Computed values

- α-quartz SiO2 (space group P3221), C on Si's site next to a vacancy of O, net spin 1 μB at charge -1 and 0 μB at charge -2: r2SCAN (remark: it has rearranged away from the named sites; one charge would lose its carrier to a band) ΔQ (-1/-2) 3.73 amu^½ Å, max. atomic displacement, -1/-2 0.35 Å